* rhombohedral RbBrF$_{2}$ (No. 166), -2.25% biaxial strain in the (0001) plane, other dimensions held: SevenNet-l3i5 (machine-learned potential) (remark: doubtful: it relaxed to a cell whose proportions differ from the given one's by over 8%) wavenumber of the lowest-lying optical phonon at the Brillouin zone centre (negative if imaginary) 57.80 1/cm
* rhombohedral ordered Cd$_{0.25}$Zn$_{0.75}$Se$_{0.75}$Te$_{0.25}$ (No. 160): Stillinger-Weber (force field) (remark: without LO-TO splitting) highest-frequency Γ mode without LO–TO splitting 316 1/cm
* monoclinic SbS$_{2}$ (No. 4): HSE06+D3(BJ) calculated electronic band gap 1.58 eV
* rhombohedral MgCN$_{2}$ (magnesium cyanamide) (No. 166): HSE12 calculated direct band gap 6.273 eV
* tetragonal Bi$_{2}$CaBa$_{4}$O$_{2}$ (No. 123): HISS+SOC Debye temperature (elastic) 197.0 K
* KIrF6 (R-3m): HSE formation energy from the elements -2.02 eV atom⁻¹
* tetragonal Cu$_{2}$Mo$_{3}$ (No. 139): GGA-PBEsol (remark: without LO-TO splitting) highest-frequency Γ mode without LO–TO splitting 243 1/cm
* monoclinic ordered Cd$_{0.2}$Zn$_{0.8}$S$_{0.4}$Te$_{0.6}$ (No. 8): GGA-PBEsol V/N 25.2 A^3/atom
* WRu2Zn (Fm-3m): PET-OMat-S (machine-learned potential) (remark: without LO-TO splitting) highest-frequency Γ mode without LO–TO splitting 235 1/cm
* ScSbNi2O6 (R3), -1.5% biaxial strain in the (11-20) plane, other dimensions held: r2SCANh (remark: not the ground state) calculated electronic band gap 3.96 eV
* rhombohedral ordered AlP$_{0.6}$As$_{0.4}$ (No. 160), +2.4% biaxial strain in the (0001) plane: r²SCAN calculated direct band gap 2.413 eV
* rhombohedral VZnN$_{2}$ (No. 166), on the lattice of MgVN2: TM DOS near E$_{F}$ (about ±0.2 eV) 0.642 states/eV per atom, mean Fermi velocity ⟨v$_{F}$⟩ 2.704 10⁵ m/s
* monoclinic CuW$_{2}$Ta$_{2}$ (No. 12), on the lattice of Ta2W2Mo: r2SCAN+SOC DOS near E$_{F}$ (about ±0.2 eV) 0.891 states/eV per atom
* CaPdRuSi2 (I-4m2): HSE V/N 16.8 A^3/atom
* tetragonal ZnIr$_{2}$Zr (No. 123): DFT-LDA formation energy from the elements -0.68 eV atom⁻¹
* trigonal BeS (beryllium sulfide) (No. 164): PBEsol on HSE06 bands + spin-orbit coupling (remark: doubtful) 300 K electron mobility averaged over x, y and z 111.8 cm²/Vs, electron mobility (⊥ c, 300 K) 158.9 cm²/Vs, c-axis component of the electron mobility tensor at 300 K 17.58 cm²/Vs
* Ta2ZrWC3 (R3m): PET-OMat-S (machine-learned potential) elastic modulus C$_{11}$ 441.7 GPa, elastic modulus C$_{12}$ 150.6 GPa, elastic modulus C$_{13}$ 168.2 GPa, elastic modulus C$_{33}$ 446.0 GPa, elastic modulus C$_{44}$ -9.05 GPa
* orthorhombic FeNbW (No. 74): DFT-LDA (remark: doubtful: it includes the strain energy of another functional's geometry) formation energy from the elements 0.25 eV atom⁻¹
* HfZr2SeS5 (Cm): r2SCAN+D3(BJ) calculated electronic band gap 1.11 eV
* BaPtZn (P-6m2): r²SCAN ρλ perpendicular to the c-axis 21.50 10⁻¹⁶ Ω m², out-of-plane (c-axis) ρλ product 34.75 10⁻¹⁶ Ω m²
* monoclinic In$_{6}$Cd$_{3}$Hf$_{2}$La (No. 12): r²SCAN V/N 23.0 A^3/atom
* tetragonal TaLiNa$_{2}$S$_{4}$ (No. 111), +2% uniaxial strain along [100]: HSE calculated electronic band gap 4.19 eV
* tetragonal NbRb$_{2}$SeCl$_{5}$ (No. 107), at 2 GPa: DFT-LDA calculated electronic band gap 1.28 eV
* trigonal Zn$_{2}$LaGe$_{2}$ (No. 164): DFT-LDA formation energy from the elements -0.37 eV atom⁻¹